Formula; Space group; Method; Mean Bader charge (Y) [e]; Mean Bader charge (Rh) [e]; Mean Bader charge (Au) [e]
Y2RhAu intermetallic; P4/mmm; r²SCAN; 1.68; -1.67; -1.68